{"compound": "In-Ga-O in the amorphous phase (In:Ga at. ratio 1:5)", "system": "O atom (bonded to 2 Ga; to 3 Ga without the defect; 1.44 Å from the defect) at interstitial H (charge +1; as a hydroxyl; nearest metals Ga at 2.3 Å, Ga at 2.6 Å, Ga at 2.8 Å, Ga at 2.8 Å and Ga at 2.8 Å)", "method": "DFT (r2SCAN)", "remark": "such values missed their lab check; a learned potential made the glass; the sign means little, as η is near 1", "electric quadrupole coupling constant C_Q of the O-17 nucleus [MHz]": 5.36, "η (EFG)": 0.98}
{"compound": "HfZrO4", "space_group": "Pc", "system": "W on Hf's site, polar orthorhombic phase, Hf and Zr in alternate (001) planes, charge 0, spin 1, about C1 symmetry", "method": "hybrid DFT (HSE06)", "total net spin on hafnium atoms [electrons]": 0.02, "total net spin on oxygen atoms [electrons]": 0.41, "total net spin on tungsten atoms [electrons]": 1.52, "total net spin on zirconium atoms [electrons]": 0.05}
{"compound": "GaSe multilayer of 5 layers with AbbA BccB CaaC AbbA BccB stacking", "system": "sites lettered from the bottom, anions in capitals", "method": "rev-vdW-DF2", "remark": "not checked against measurements; sensitive to the choice of valence shells", "binding energy per interface between layers [meV/Å^2]": 15.66}
{"compound": "4H-silicon carbide", "system": "arsenic interstitial (As_i), 4H polytype, charge +5, no free-carrier scattering, averaged over directions", "method": "HSE06 (partly with r2SCAN force constants) + T-matrix and Boltzmann transport", "remark": "the same calculation in r2SCAN missed its lab check on dopants that give free carriers; the defect's scattering is probably a little low; rough, as it's largely extrapolated to long waves; from a small supercell, whose images affect the defect strongly", "lattice thermal conductivity κ_L (300 K, 1e21 defects/cm³) [W/mK]": 66.2}
{"compound": "aqueous-phase [Au(C2H3O2)2]−", "system": "linear, singlet, ligand bound by 2 carboxyl O; ligand, in any protonation state: acetate", "method": "B3LYP-D4/C-PCM with 12 explicit outer waters", "⟨r(Au–O_carboxyl)⟩ [Å]": 2.044, "number of H-bonds donated to outer-shell waters": 0.00, "number of hydrogen bonds accepted from outer-sphere water molecules": 6}
{"compound": "Si3N4(0001) (beta phase) with surface concentrations of 6.0 × 10¹⁴ F/cm² and 6.0 × 10¹⁴ NH/cm²", "system": "reaction Si* + F* + Hacnac(g) → Si(acnac)* + HF(g) (acnac = 4-iminopent-2-en-2-olate) at a top Si atom (originally bonded to 3 N and 1 F), 1.50 nm² cell", "method": "RPBE//r2SCAN+rVV10", "remark": "not checked against measurements", "reaction energy of ligand uptake [eV]": 1.66}
{"compound": "aqueous reaction Si(NH2)3-NHSiF3 + HF + H3O⁺ (Si–N cleavage, silicon nitride cluster model)", "system": "3 further explicit waters, etchant at 1 mol/L, its parts already together, associative path", "method": "LC-ωPBE-D3(BJ)/SMD//B3LYP-D4", "remark": "this method missed its lab check; no saddle was found, so a constrained structure stands in for it", "Gibbs activation energy ΔG‡ of TS1 measured from the separate reactants (2 H transfers with formation of the Si-F bond, 25 °C) [kJ mol⁻¹]": -16.7}
{"compound": "amorphous phase of In-Ga-Zn-O with 1:2:1 cation stoichiometry", "system": "Zn atom (bonded to 4 O at 1.94 to 2.06 Å), defect-free, quenched sample 7", "method": "DFT (r2SCAN)", "remark": "such values missed their lab check; a learned potential made the glass", "⁶⁷Zn C_Q [MHz]": 17.2, "η (EFG)": 0.71}
{"compound": "amorphous In-Ga-Zn oxide (In:Ga:Zn = 1:1:2)", "system": "Ga atom (bonded to 4 O; 4.00 Å from the defect) at an O vacancy holding two H (charge 0; as two H on metals; the missing O was bonded to 2 In and 2 Zn; nearest metals Zn at 1.8 Å, In at 2.2 Å, In at 2.4 Å, Zn at 2.6 Å and Ga at 3.3 Å)", "method": "DFT (r2SCAN)", "remark": "such values missed their lab check; a learned potential made the glass", "⁷¹Ga quadrupolar coupling constant C_Q [MHz]": 15.5, "η (EFG)": 0.78}
{"compound": "gaseous V(OiPr)", "system": "name: isopropoxovanadium", "method": "G0W0@ωB97X-D3(BJ)//ωB97X-D3(BJ)", "remark": "not checked against measurements", "vertical ionization energy from occupied level 13 (counted from the HOMO, degenerate levels as one) [eV]": 22.4, "vertical ionization energy from occupied level 14 (counted from the HOMO, degenerate levels as one) [eV]": 24.1, "vertical ionization energy from occupied level 15 (counted from the HOMO, degenerate levels as one) [eV]": 29.5}
{"compound": "monoclinic hafnium oxide", "space_group": "P21/c", "system": "tungsten–silicon complex (W_Hf–Si_Hf), charge +1, C1 symmetry, local vibrational mode: the highest of 2, mainly a stretch of O-Si", "method": "DFT (r2SCAN)", "remark": "its lab check passed, but had no case like this", "mode frequency (harmonic) [cm^-1]": 949, "harmonic frequency with the defect's ²⁸Si replaced by ³⁰Si [cm^-1]": 943, "harmonic vibrational frequency with ¹⁸O substituted for ¹⁶O at an O site 1.64 Å from the defect Si atom [cm^-1]": 910}
{"compound": "(101)-oriented α-cristobalite SiO2 with a single-silanol surface concentration of 4.9 × 10¹⁴ cm⁻²", "system": "surface O atom (bonded to Si, and to V of the adsorbate; 0.3 Å below the adsorbate-free surface's top heavy atom) beside the adsorbed product of the step O-VCl3* + NH3 → O-VCl2(NH2)* + HCl (earlier: VCl4 binds at O-H and loses Cl as HCl), coverage 0.61 per nm²", "method": "r2SCAN ΔSCF on r2SCAN+rVV10 geometries", "remark": "its lab check passed, but had no case like this; the product may have lower forms", "O 1s binding energy (referenced to the vacuum level of the adsorbate-free surface, calibrated to one measured line) [eV]": 537.34, "ΔE_B(O 1s) relative to the substrate line [eV]": -0.63, "initial-state contribution to the O 1s core-level shift relative to the substrate peak [eV]": 0.34, "final-state (screening) contribution to the O 1s binding energy shift from the substrate line [eV]": -0.97}